Computed values

* a Ga vacancy with added 2 H near the interface of amorphous SiO2 on amorphous InGaZnO4, 2.6 Å into the amorphous InGaZnO4 from interface 1: r²SCAN (remark: one site in one model; shallow levels aren't counted; includes a wider rearrangement of the stack) energetically favored charge state with the Fermi level at the top of the valence band of amorphous InGaZnO4 1 e, stable defect charge for the Fermi level at the bottom of the conduction band of amorphous InGaZnO4 -1 e